DFT results

With r²SCAN, we obtain for ZrNi2Cu in I4/mmm an average DOS within approximately ±0.2 eV of the Fermi level of 0.403 states/eV per atom and a mean magnitude of the group velocity on the Fermi surface of 4.590 10⁵ m/s.